First-principles data

- monoclinic hafnium(IV) oxide, Lu_Hf defect, charge 0, spin 1/2, about C1 symmetry, nucleus: O with 2 Hf at 2.11 to 2.21 Å and 1 Lu at 2.25 Å, with the most spin: r2SCAN on HSE06 geometries (remark: a lower, rearranged state exists) e²qQ/h for ¹⁷O -11.0 MHz, spin density integrated over the atom's Voronoi cell 0.632 electrons